crystal  symmetry  functional  energy of mixing ΔE_mix (reference states: KCaAs and KCaP, both in space group P4/nmm) [meV atom⁻¹]  harmonic average of the effective mass of holes over crystal directions [m0]
K4Ca4AsP3  I4mm  PBEsol  0.773  1.188